We ran HSE06-D3(BJ)//r²SCAN+rVV10 with a CCSD(T) cluster correction on the reaction OH* + tBuOH → OtBu* + H2O (surface group's replacement) on α-cristobalite SiO2(101) with a single-silanol surface concentration of 4.9 × 10¹⁴ cm⁻² (slab area 1.63 nm² per cell) (remark: not checked against measurements) and found that its E(TS) − E(adsorbed reactants) is 1.70 eV, its energy of the transition state with respect to the infinitely separated reactants is 0.76 eV and its E_a,rev (from adsorbed products) is 1.56 eV.
When Pt at an interstitial site (Pt_i) in alpha-alumina (spin state with total moment 1 μB for defect charge +3 and 0 μB for defect charge +2) is calculated with DD-r²SCAN (remark: the same atoms are lower as another defect; a lower electronic state was found; such values missed their lab check), the spectral width of the emission at T = 0 K (e⁻ capture, initial q = +3) is 0.81 eV and the free-to-bound emission linewidth at 0 K (hole capture in charge state +2) is 0.74 eV.
We ran DFT-r2SCAN on a Zn atom (bonded to 4 O at 1.95 to 2.03 Å) in amorphous Ga-Zn oxide (Ga:Zn = 1:5) (defect-free, quenched sample 7) (remark: such values missed their lab check; a learned potential made the glass) and found that its nuclear quadrupole coupling constant C_Q of ⁶⁷Zn is 11.4 MHz and its asymmetry η_Q of the quadrupole coupling tensor is 0.66.
When CH2CCN* → CH2CC* + N* on Al/Cu-terminated θ-CuAl2(101) is calculated with harmonic transition-state theory on r²SCAN+rVV10//rev-vdW-DF2 (remark: the same calculation in rev-vdW-DF2 missed its lab check on barriers), the log10 of the rate constant of the forward reaction in s⁻¹ at 200 °C is 4.5, the log10 of the rate constant of the forward reaction in s⁻¹ at 300 °C is 5.9 and the log10 of the rate constant of the forward reaction in s⁻¹ at 400 °C is 6.8.
When the recoil ejection of HfF from the surface of fluorinated monoclinic HfO2(001), with 7.6 bridging F per nm², then modified (added HF: 0.9 per nm²) (outward normal kick, whole HfF moiety, anchored by 4 Hf-O and 2 Hf-F bonds, Hf 1.74 Å below the highest atom, 1.06 nm² cell, 0 K) is calculated with HSE06 on r²SCAN geometries (remark: not checked against measurements), the unrelaxed removal energy of neutral HfF (all atoms fixed) is 20.85 eV.
When an O atom (neighbours In at 2.08 Å (which has 5 O), In at 2.09 Å (5 O), In at 2.19 Å (5 O), In at 2.39 Å (6 O)) in amorphous phase of In-Ga-Zn-O with 10:1:1 cation stoichiometry (pristine, quenched model 5, 1 eV broadening, energies calibrated against the measured ZnO peak) is calculated with r²SCAN with a full core hole (remark: not checked against measurements; a learned potential made the glass), the oxygen K-edge photoabsorption cross section at peak 1 of 2 is 1.13 Mb and the absolute height of the 2nd of 2 peaks in the oxygen K-edge absorption spectrum is 0.81 Mb.
We ran DFT-r2SCAN on C at an interstitial site (C_i) in gallium phosphide (q = +1, 1 unpaired spin) and found that its on-site spring constant k_min of carbon in the most compliant direction is 3.5 eV/Å², its intermediate principal value of the onsite force-constant tensor Φ_ii of the carbon atom is 22.7 eV/Å² and its on-site force constant of C along the stiffest direction is 30.6 eV/Å².
We ran HSE06 on r²SCAN geometries on an O atom (neighbours Ga at 1.87 Å (which has 3 O), Ga at 1.88 Å (4 O), In at 2.08 Å (4 O); 3.0 Å from the defect) at an O vacancy holding one H (charge 0; as H on metal; the missing O was bonded to 2 Ga and 1 Zn; nearest metals Ga at 1.5 Å, Zn at 2.0 Å, In at 3.0 Å, Zn at 3.2 Å and Zn at 3.3 Å) in amorphous In-Ga-Zn oxide (In:Ga:Zn = 1:1:2) (remark: a learned potential made the glass; this form is never the stable one in HSE06) and found that its s-orbital spin population in the atom's PAW sphere is 0.010 electrons and its p-projected spin density integrated over the atomic PAW sphere is 0.043 electrons.